Calculated properties

| compound | symmetry | case | theory | remark | substitutional energy [eV] |
|---|---|---|---|---|---|
| chalcopyrite MgSiP2 | I-42d | Y substituting for Mg, 1 in 10 | DFT-PBEsol | - | 0.17 |
| Cu₂Al₃ | P3̄m1 | Na_Al defect (11-fold site), 1 in 27 | DFT (r2SCAN) | doubtful | 0.87 |
| IrGe₄ | P3₁21 | Pt_Ir defect, 1 in 6 | DFT (r2SCAN) | - | 0.11 |
| InGaSb₂ | C222 | Hg_In defect, 1 in 8 | PET-OMat-S (machine-learned potential) | - | 0.21 |
| Ag2ZnGeTe4 | I-4 | V substituting for Ge, 1 in 4 | r2SCAN+rVV10 | - | -0.18 |
| tantalum phosphide | I4₁md | Sc_Ta defect, 1 in 18 | N12 | doubtful | 0.43 |
| A15 Ta3Au | Pm-3n | Hf substituting for Ta, 1 in 24 | DFT (r2SCAN) | - | -0.39 |
| HfTa4C5 | I4/m | S substituting for C (next to 2 Hf and 4 Ta), 1 in 15 | r2SCAN+D3(BJ)+SOC | - | 1.21 |
| 1T-platinum diselenide | P3̄m1 | B_Pt defect, 1 in 9 | hybrid DFT (HSE06) | doubtful: it includes the strain energy of another functional's geometry | 2.90 |
| PbSnS₂ | R3̄m | Al_Sn defect, 1 in 7 | r2SCAN+rVV10 | - | -0.52 |
| Sc₃CoGa₃Ge₂ | P31m | Cu_Ge defect, 1 in 6 | r2SCAN-L | doubtful: it includes the strain energy of another functional's geometry | 0.39 |
| Hf₆InSb | Pm3̄ | Bi_Sb defect, 1 in 4 | DFT-PBEsol | - | 0.83 |